Simulation summary

| compound | symmetry | case | expt. | theory | remark | result |
|---|---|---|---|---|---|---|
| L12 Fe3Ge | - | - | saturation moment per atom = 1.65 μB (cubic L1_2 (ε1), 0 K) | PBEsol | - | magnetic moment 1.6 μB/atom |
| Zr8Cu | #139 | (100) surface plane, t_film = 4.7 Å | - | PBEsol | - | surface energy 1.9 J/m2 |
| Y2Pd4GaSn3 | P-4m2 | neutral Sn vacancy (5-fold site), 30-atom cell | - | r²SCAN | - | mean outward shift of the defect site's first shell of neighbours -0.596 Å; largest shift of a host atom 1.416 Å |
| CaMgSn2O6 | #146 | - | - | PBEsol | - | energy of mixing from CaSnO3 and MgSnO3 in the R-3 structure 11.93 meV/atom |
| Al2CO | #166 | Sn(Al) center (next to 6 C), 1-in-16 replacement | - | r²SCAN | - | lattice constant a 3.092 Å; lattice constant c 29.71 Å; mean distance from the doped site to its 6 nearest neighbours 2.284 Å; change in volume per atom 3.834 % |
| ordered KSbSe0.5Te1.5 | #1 | neutral Se(Sb) center (site 1 of 2), cell size N_atoms = 32 | - | r²SCAN | - | net spin moment of the cell 1 μB; largest spin moment on one atom 0.232 μB |
| ErH3O3 | #176 | (0001) surface plane, t_film = 5.2 Å | - | MACE-MPA-0 (machine-learned potential) | not the ground state | surface energy 0.8 J/m2 |
| KRuO3 | #14 | - | - | r²SCAN | - | largest spin moment on one atom 0.493 μB |
| BaIr | #166 | neutral V(Ba) center, 28-atom simulation cell, Ba-rich chemical potentials | - | r²SCAN+rVV10 | doubtful: it includes the strain energy of another functional's geometry | formation energy 3.0 eV |
| La3In4Ge | I4/mcm | Tl substituting for In, 1 in 16 | - | optB88-vdW | doubtful: the cells may differ in a second way, such as a distortion that only some of them made, so their differences needn't come from the stated change | density of states within about 0.4 eV of the Fermi level 0.656 states/eV per atom |
| CoPtCu2 | #119 | (100) surface plane, t_film = 7.4 Å | - | SCAN+rVV10 | doubtful: it includes the strain energy of another functional's geometry | surface energy 1.8 J/m2 |
| MgFe2 | #227 | - | - | r²SCAN | - | lattice constant a 7.039 Å |